Calculated properties

Cl occupying an interstitial site under the Si-terminated (021) face of C49-TiSi2 (axes a < c < b, 1.2 Cl atoms/nm², most stable site 2.37 to 4.73 Å deep) was studied in BEEF-vdW on rescaled rev-vdW-DF2 geometries (remark: the same calculation in rev-vdW-DF2 missed its lab check on pure metals; the real surface would probably be partly covered by its own adatoms; metastable, as a structure with a displaced host atom lies over 1 eV lower), where its energy of absorption per Cl atom from HCl gas, releasing ½ H2 gas (negative for exothermic uptake) equals 6.73 eV and its energy relative to the adsorbed state Cl* equals 8.00 eV.